Calculations on Ni36Al54O10 (amorphous) (melt-quench model) with r2SCAN on PBEsol geometries (remark: its elements have begun to separate, so it may depend on the cell's size; a learned potential made the glass) yield an approximate Ni share of the PDOS at E_F of 83 %, an approximate Al share of the PDOS at E_F of 15 % and an approximate O share of the PDOS at E_F of 2 %. Calculations on randomly distributed substitutional Ru on Cu sites in Cu in Fm-3m (5.8 defects per 100 lattice sites) with r2SCAN on PBEsol geometries yield an approximate Cu share of the projected DOS at the Fermi level of 70 % and an approximate Ru share of the projected DOS at the Fermi level of 30 %.